## monoclinic OsAg<sub>2</sub>NaBr<sub>8</sub> (P2/m)
r²SCAN+rVV10 results
E<sub>exfol</sub>: 14.8 meV Å⁻²
exfoliation energy E<sub>exf</sub>: 68 meV/atom
ionization potential (IP) of the isolated layer: 6.39 eV